According to LAK on r2SCAN geometries, a metal with a share of the trapped electrons at an O vacancy holding one H (charge -1; with two electrons trapped on metals) in amorphous InGaZnO4 generated with a cooling rate of 3 K/ps (remark: such values missed their lab check, which had only other elements; a learned potential made the glass; some sites may ionize in a larger cell; some sites include a lasting rearrangement of the glass; most sites are probably less stable than at charge +1) has an unsigned ¹¹⁵In QCC (C_Q), avg. of the 6 sites with In–O CN of 5 of 205 MHz. According to HSE06 on r2SCAN geometries, a metal with a share of the trapped electrons at an O vacancy holding one H (charge -1; with two electrons trapped on metals) in amorphous In-Ga-Zn-O (In:Ga:Zn = 2:1:3) (remark: such values missed their lab check, which had only other elements; a learned potential made the glass; most sites may ionize in a larger cell; some sites aren't minima in HSE06; some sites include a lasting rearrangement of the glass; most sites are probably less stable than at charge +1) has an unsigned ¹¹⁵In QCC (C_Q), avg. of the 4 sites with In–O CN of 5 of 304 MHz.